Computed values

rhombohedral Co2BPSe6 (space group R3); r²SCAN+rVV10; net spin moment 0.00 μ_B/atom
tetragonal Y3HfPt4PbBi3 (space group P-42m); r2SCAN meta-GGA; K0 103 GPa
hexagonal AlTiNS2 (space group P-6m2); r²SCAN+rVV10; net spin moment 0.00 μ_B/atom
Zr9C8Sb2 (space group R-3m); r2SCAN meta-GGA; calculated bandgap energy 0.00 eV
rhombohedral MgAl2SiO6 (space group R-3); r2SCAN meta-GGA; K0 248 GPa
triclinic LiBa3RuNb4O15 (space group P-1); r2SCAN meta-GGA; mass density 5.97 g/cm^3; E_compound − E_competing phases 48 meV/atom; cohesive energy of the solid 6.27 eV per atom
trigonal Sc2VN3 (space group P-3m1), double counting: fixed, bands: pbesol, kelvin: 600; PBEsol+DMFT at 600 K with a fixed double counting; magnetic-ion contribution to the states at the poorer edge of the DMFT gap (0 if there is no gap or a wide band sets it) 0.00 %
rhombohedral Ti2FeN (space group R-3m); r2SCAN meta-GGA; net spin moment 0.00 μ_B/atom